- HfTa2Nb2N5 (hafnium tantalum niobium nitride) (#139), I4mm ordering, 0% unlike pairs: DFT-PBEsol (remark: doubtful) energy per atom referenced to the I4mm-ordered phase with 40% unlike pairs 13.95 meV atom⁻¹